Calculated properties

GGA-PBEsol gives a neutral vacancy on the Zr sublattice (VZr) (next to 4 Cu and 3 P) in Zr<sub>2</sub>CuP (No. 38) (28-atom simulation cell, with respect to the elemental phases) an E<sub>form</sub> of 3.61 eV.
HSE gives a neutral vacancy on the Ge sublattice (VGe) in LaPdZnGe<sub>2</sub> (No. 119) (25-atom simulation cell, with respect to the elemental phases) (remark: doubtful: it includes the strain energy of another functional's geometry) an E<sub>form</sub> of 1.84 eV.
optB86b-vdW predicts that a neutral Ge vacancy (site 11 of 15) in Ge15Si (P1) (32-atom cell, Ge-rich) (remark: doubtful: it includes the strain energy of another functional's geometry) has an E<sub>form</sub> of 1.82 eV.
GGA-PBEsol predicts that a neutral N interstitial (N<sub>i</sub>) in Nb<sub>7</sub>Ir<sub>6</sub> (No. 166) (Ir-rich case, periodic cell with 52 atoms) has an E<sub>form</sub> of -0.74 eV.
MACE-MPA-0 (machine-learned potential) predicts that a neutral Al-on-Ti antisite (AlTi) in Mg<sub>2</sub>Ti<sub>3</sub>AlS<sub>8</sub> (No. 166) (28-atom simulation cell, with respect to the elemental phases) has an E<sub>form</sub> of 0.64 eV.
rev-vdW-DF2 predicts that a neutral Ba vacancy (14-fold site) in Ba6Ag5Ga (C2/m) (24-atom cell, from the pure elements) (remark: doubtful: it includes the strain energy of another functional's geometry) has an E<sub>form</sub> of 1.01 eV.
GGA-PBEsol predicts that a neutral O interstitial (O<sub>i</sub>) in Mg<sub>5</sub>Zn (No. 123) (Zn-rich case, periodic cell with 54 atoms) has an E<sub>form</sub> of -4.18 eV.
GGA-PBEsol predicts that a neutral vacancy on the Hf sublattice (VHf) (12-fold site) in Hf<sub>6</sub>GaBi<sub>2</sub> (No. 189) (27-atom simulation cell, with respect to the elemental phases) has an E<sub>form</sub> of 1.93 eV.